When Pd3S8 (R-3, No. 148) is calculated with r²SCAN, the E_form is -0.23 eV/atom.
We ran r²SCAN on BiKMg (P4/nmm, No. 129) and found that its E_form is -0.63 eV/atom.
When Al2As4SiZn (P2221, No. 17) is calculated with HSE06, the E_form is -0.43 eV/atom.
We ran HSEsol on Pb7Al16CrSe16S16 (P2) and found that its E_form is -0.98 eV/atom.
When AlGeO6Ta (P42nm, No. 102) is calculated with r²SCAN, the E_form is -2.71 eV/atom.
We ran r²SCAN+rVV10 on Rb5Ga12Ge14As8 (F-43m) and found that its E_form is -0.23 eV/atom.
We ran r²SCAN+rVV10 on Se11Ta5 (Cmcm, No. 63) and found that its E_form is -0.86 eV/atom.
We ran r²SCAN on C3Pd2V4 (P-3m1, No. 164) and found that its E_form is -0.51 eV/atom.